r²SCAN gives α-PbBiVO5 a Bi 6p orbital occupancy per atom of 1.3, an occupied Bi 6p band centre relative to the VBM of -3.41 eV, a V 3d orbital occupancy per atom of 3.0, an occupied V 3d band centre relative to the VBM of -3.42 eV, an O 2p orbital occupancy per atom of 4.9 and an occupied O 2p band centre relative to the VBM of -2.46 eV.
r²SCAN gives CaCoBN in P4/nmm an unscreened Drude plasma energy of 2.47 eV, a minimum principal-axis bare plasma energy ħω_p,min of 0.35 eV, a lowest plasmon excitation energy of 13.52 eV, a solar-weighted absorptance of an optically thick sample of 56 %, a luminous transmittance of a 10 nm thick film of 43 % and a bandwidth of hyperbolic dispersion of 0.39 eV.
r²SCAN gives SrNi2SnSb in P4/nmm a Fermi-level density of states g(EF) in the presence of SOC of 0.53 per eV per atom.
r²SCAN predicts that YMo2Fe5Co5 in P-1 has a net magnetic moment μ of 1.53 μ_B/atom.
r2SCAN shifted to the HSE06 gap predicts that Ba2LaTaO6 in C2/m has a RI at 589 nm (along b) of 2.05, a real part of the refractive index at 589 nm with the electric field 22° off the a axis of 2.05 and a refractive index (589 nm, 14° from c) of 2.07.
r²SCAN predicts that ZrZnGa in Pnma has a CIELAB lightness L* of 75, a CIE 1976 a* coordinate of 0.00, a b* coordinate in CIELAB colour space of 2 and a C* (CIELAB color) of 2.
r²SCAN predicts that BaSrCeZrO6 in P-1 has an Eg (r2SCAN, no SOC) of 2.63 eV.
r²SCAN predicts that ScNb3Se6 in P63/mcm has a zz component of the Sc electric-field-gradient tensor in its principal axis system of -2.94 ×10²¹ V/m², a ηQ(Sc) of 0.00, a Sc quadrupolar coupling constant CQ (absolute value) of 15.7 MHz, a frequency of the uppermost Sc NQR line of 3.35 MHz, a zz component of the Se electric-field-gradient tensor in its principal axis system of 3.37 ×10²¹ V/m² and a ηQ(Se) of 0.95.
r²SCAN gives Fe4Ni7Ir in P-1 an iridium site moment of 0.60 μB.
r²SCAN predicts that Ru5Pt4 in I4/mmm has a formation enthalpy of -0.02 eV per atom.
r²SCAN predicts that Ba3Ti2O7 in I4/mmm has an energy separation ΔE to the next valence band of 0.00 eV.
r²SCAN gives KPdTl in P2_1/m a mean atomic volume of 29.5 Å3/atom.
r2SCAN+rVV10 shifted to the HSE06 gap predicts that K2Ag2GeSe4 in Fddd has a refractive index n (λ → ∞) of 2.43, an electronic dielectric constant of 5.91, a n(589 nm) of 2.69, a Δn(λ → ∞) of 0.074, a birefringence (λ = 589 nm) of 0.236 and an optical absorption edge at 1 μm⁻¹ (direct transitions only) of 2.30 eV.
r2SCAN+rVV10 predicts that Ba6RhAu in C2/m has an unscreened Drude plasma energy of 2.04 eV, a minimum principal-axis bare plasma energy ħω_p,min of 1.59 eV, a lowest plasmon excitation energy of 4.75 eV, a width Δ(ħω) of the transparency band above the plasmon of 0.00 eV, a −Re(ε)/Im(ε) at a wavelength of 633 nm of 0.39 and a solar-weighted absorptance of an optically thick sample of 47 %.
r2SCAN+rVV10 gives (2,2'-bipyridine)tetrachloroplatinum(IV) in P-1 a mh* at 7° from [01−1] of 28 m_e.
r²SCAN gives Ta3InC2 in P6_3/mmc a Ta 5d projected DOS at the Fermi level (states/eV per Ta atom) of 0.17, an In 5s projected DOS at the Fermi level (states/eV per In atom) of 0.004, an In 5p projected DOS at the Fermi level (states/eV per In atom) of 0.028 and a C 2p projected DOS at the Fermi level (states/eV per C atom) of 0.033.